First-principles data

We ran PBEsol on orthorhombic HfSnO₄ in No. 65 (P = 2.5 GPa) (remark: without LO-TO splitting) and found that its highest phonon wavenumber at q = 0 (without LO–TO splitting) is 774 cm^-1.
We ran RPA@PBEsol on trigonal TiW₂CN₂ in No. 156 (remark: doubtful: it includes the strain energy of another functional's geometry) and found that its formation energy is -0.56 eV/atom.
We ran mBEEF on tetragonal BaPt₂Au₄ in No. 139 and found that its N(E) within ~0.2 eV of EF is 0.412 states/eV per atom.
We ran HSE12+SOC on orthorhombic TiTaSi₂ in No. 71 and found that its N(E) within ~0.2 eV of EF is 0.297 states/eV per atom and its average Fermi velocity is 7.414 10⁵ m/s.